First-principles data

formula & space group & functional & remark & energy of mixing ΔE_mix (reference states: PtCo3Al4 and PtRu3Al4, both in space group P4/mmm) [meV atom⁻¹] \\
\hline
PtCo2RuAl4 & I4/mmm & PET-OMat-S (machine-learned potential) & doubtful: the cell and its end members may not have kept one structure & -14.83 \\